Simulation summary

intermetallic Mg2AuGa (space group P21/m) by DFT-r2SCAN → electronic density of states N(E_F) with SO coupling 0.34 per eV per atom
intermetallic Li2Sr3Tl (space group P-3m1) by DFT-r2SCAN → (ρλ)_max (worst transport axis) 38.0 ×10⁻¹⁶ Ω m²
silver hexacyanocobaltate(III) (space group P-31m) by DFT-r2SCAN → occupation n_2p per N atom 3.7, N 2p-band center vs. VBM (occupied states) -3.64 eV
C5H7N5O6 (space group P-1) by r2SCAN+rVV10 → B_0 27 GPa
Cu4MnSi2S7 (space group C2) by r2SCAN shifted to the HSE06 gap → refractive index for 589 nm light polarised at an angle of 24° to the a-axis 2.71, n_b(589 nm) 2.72, refractive index at 589 nm at 34° to the c axis 2.76
Rb2Na2CmO4 (space group C2/m) by DFT-HSE06 → calculated minimum direct band gap 1.66 eV, calculated electronic band gap E_g with SOC included 1.67 eV
Pu2O2Cl5 (space group Cmmm) by r2SCAN+U → occupation n_3p per Cl atom 5.3, DOS-weighted average of E − E_F over occupied Cl 3p states -1.84 eV
PrCo2Ge2 (space group I4/mmm) by DFT-r2SCAN → ħω_p (intraband, unscreened) 3.41 eV, fraction of incident sunlight absorbed by an opaque specimen 50 %, daylight transmittance of a 10 nm film 31 %, mean imaginary dielectric constant ε₂ due to interband transitions at wavelengths of 800 to 2500 nm 23
NaU2O2Br6 (space group Immm) by r2SCAN+rVV10 → minimum U–O interatomic distance 2.05 angstrom, minimum U–Br interatomic distance 2.74 angstrom, minimum Na–Br interatomic distance 3.32 angstrom
Sc5Ni2Bi (space group I4/mcm) by DFT-r2SCAN → (ρλ)_max (worst transport axis) 35.6 ×10⁻¹⁶ Ω m², spin polarization of the current -11 %
yttrium magnesium antimonide YMgSb (space group I4/mmm) by r2SCAN+rVV10 → V/N 24.8 Å³/atom
Rb3Ge2TaO8 (space group P-3m1) by DFT-r2SCAN → ΔH_f -2.22 eV atom⁻¹
uranium technetium carbide UTcC2 (space group Pnma) by DFT-r2SCAN → calculated electronic band gap E_g with SOC included 0.00 eV
lithium niobium oxide LiNb7O12 (space group P21/c) by DFT-r2SCAN → electron effective mass m_e* at 15° to [10−1] 4.3 m₀, electron effective mass m_e* at 18° to [101] 18 m₀, electron effective mass along b 20 m₀
intermetallic HfMoGa2 (space group Pnma) by DFT-r2SCAN → reflectivity at 450 nm 51 %, reflectivity at 550 nm 49 %, reflectivity at 633 nm 50 %, reflectivity at 650 nm 50 %
RbTl2AsBr6 (space group R-3) by r2SCAN+rVV10 → average Bader volume per Rb atom 28.9 Å3, average Bader volume per Tl atom 36.0 Å3, average Bader volume per As atom 15.6 Å3, average Bader volume per Br atom 38.6 Å3